With HISS+SOC, we obtain for SnSe in P21/m (-2% uniaxial strain along [100]) an electron effective mass m* of 0.22 m₀. Calculations on half-Heusler ErNiSb in F-43m, no. 216 with N12 yield a density of states within about 0.2 eV of the Fermi energy of 2.751 states/eV per atom, an avg. Fermi velocity v_F of 0.631 10⁵ m/s, a degree of spin polarisation around E_F of -89.78 % and a largest local magnetic moment (spin contribution) of 2.510 μ_B. Calculations on BeHgGe2P4 in Ama2, no. 40 with HSE06 yield a calculated electronic band gap of 0.62 eV. With PET-OMat-S (machine-learned potential), we obtain for Zr4SnC2Sb in P-6m2, no. 187 (remark: without LO-TO splitting) a highest optical phonon frequency at Γ of 542 cm⁻¹. With SevenNet-l3i5 (machine-learned potential), we obtain for EuAgTeF in P4/nmm, no. 129 an elastic tensor component C44 of 17.31 GPa, a Poisson's ratio (Voigt–Reuss–Hill average) of 0.326, a longitudinal sound velocity v_l (polycrystalline) of 3.016 km s⁻¹, a polycrystalline transverse sound velocity of 1.532 km s⁻¹ and an elastic-constant Debye temperature T_D of 180.4 K. Calculations on BeCo2Si in P4/mmm, no. 123 with vdW-DF2 yield an elastic tensor component C13 of 131.2 GPa, an elastic tensor component C33 of 317.8 GPa, an elastic tensor component C44 of 114.3 GPa, a Poisson's ratio (Voigt–Reuss–Hill average) of 0.289, a longitudinal sound velocity v_l (polycrystalline) of 7.023 km s⁻¹ and a polycrystalline transverse sound velocity of 3.827 km s⁻¹. With SevenNet-0 (machine-learned potential), we obtain for RbPH in P1, no. 1 (remark: doubtful: it relaxed to a cell whose proportions differ from the given one's by over 8%) a Voigt–Reuss–Hill shear modulus of 4.06 GPa, a Hill-averaged Young's modulus of 10.23 GPa, a Poisson's ratio (Voigt–Reuss–Hill average) of 0.261, a longitudinal sound velocity v_l (polycrystalline) of 2.409 km s⁻¹, a polycrystalline transverse sound velocity of 1.371 km s⁻¹ and an elastic-constant Debye temperature T_D of 145.8 K. Calculations on VRhAu in I4mm (on the lattice of NbRhAu) with revTPSS yield a density of states within about 0.2 eV of the Fermi energy of 0.718 states/eV per atom, an avg. Fermi velocity v_F of 2.700 10⁵ m/s, a degree of spin polarisation around E_F of 25.19 % and a largest local magnetic moment (spin contribution) of 0.618 μ_B.